Task: estimate the r2SCAN+rVV10 result for polar orthorhombic (Pca21) HfO2 with Ce on 6.25% of the cation sites ((001) film at 0% biaxial strain, one quasi-random Hf30Ce2O64 cell).
Answer: effective coordination number of Ce 6.7, mean bond length of Ce 2.261 Å, effective coordination number of Hf 6.8, mean bond length of Hf 2.134 Å, effective coordination number of O 3.4 and mean bond length of O 2.138 Å